DFT results

| Formula | Case | Theory | Remark | Shortest bond length O-Zr [Å] | Longest bond length O-Zr [Å] | Bond length O-Hf (to the adsorbate) [Å] |
|---|---|---|---|---|---|---|
| clean m-ZrO2(-111) | surface O atom (bonded to 3 Zr, and to Hf of the adsorbate; 0.5 Å below the adsorbate-free surface's top heavy atom) beside the adsorbed product of the step Hf(NEtMe)4 → Hf(NEtMe)3* + NEtMe*, θ = 0.75 nm⁻² | r2SCAN+rVV10 | the product may have lower forms | 2.21 | 2.30 | 2.44 |